| crystal | space group | case | theory | remark | result |
|---|---|---|---|---|---|
| monoclinic cerium niobate | - | (010) surface plane, 2 O termination above Ce | r2SCAN+U | - | calculated E_gap at the surface 1.30 eV |
| half-Heusler BiHoPd | - | bismuth-site carbon (C_Bi) | DFT-HSE06 | 4f levels left out | (1-/0) level relative to the valence band maximum 0.00 eV; (1-/0) level's depth below the conduction band minimum 0.14 eV |
| barium metaphosphate | P212121, orthorhombic | (011) surface plane, BaO termination above PO2, from the bulk band edges | DFT-r2SCAN | - | ionization energy 6.3 eV |
| rocksalt scandium arsenide | - | (111) surface plane, a half layer of As termination above Sc | DFT-r2SCAN | - | work function 5.5 eV |
| MgTe | F-43m | (210) surface, ending in half a plane of Te over Mg, from the bulk band edges | DFT-HSE06 | - | ionization energy 7.0 eV |
| Hg3MgSe4 | P-43m, cubic | (110) surface plane, MgHgSe2 termination above Hg2Se2, from the bulk band edges | r2SCAN+rVV10 | - | electron affinity (EA) 5.4 eV |
| La3YO6 | R-3 | Y on La's site, in the growth that favours it most | r2SCAN with HSE06 band edges | - | formation energy with the Fermi level at midgap 0.29 eV |
| Mg5Pd6Si | Cmmm, orthorhombic | (021) surface plane, a half layer of Mg termination above Pd | DFT-r2SCAN | - | half the trace of the surface stress tensor (tensile positive) 1.8 N/m |
| wurtzite beryllium oxide | - | beryllium-site boron adjacent to beryllium-site boron (B_Be–B_Be) | DFT-HSE06 | B_Be–B_Be(-6) has rearranged away from the named sites; some electrons of B_Be–B_Be(-6) may be the host's own; B_Be–B_Be(-6) may not be converged | net magnetic moment of the defect with charge -6 0 Bohr magnetons |
| tetragonal germanium dioxide | - | germanium-site gallium adjacent to germanium-site silicon (Ga_Ge–Si_Ge) | DFT-HSE06 | - | (0/1+) level relative to the valence band maximum 0.02 eV; (0/1+) level's depth below the conduction band minimum 3.72 eV; (1-/0) level relative to the valence band maximum 0.35 eV; (1-/0) level's depth below the conduction band minimum 3.39 eV |
| Suzuki phase CdCl8Na6 | - | sodium vacancy (V_Na), in the growth that favours it most | r2SCAN with HSE06 band edges | further charges may be stable | defect formation energy ΔH_D,q (q = +1, E_F = E_V) 1.91 eV; defect formation energy ΔH_D,q (q = 0, E_F = E_V) 1.61 eV; defect formation energy ΔH_D,q (q = -1, E_F = E_V) 3.30 eV |
| InSe3 | P1, triclinic | selenium-site iodine (I_Se), site 1a at 0.56 0.9 0.86, in the growth that favours it most | r2SCAN+rVV10 with HSE06 band edges | - | formation energy with the Fermi level at midgap 1.73 eV |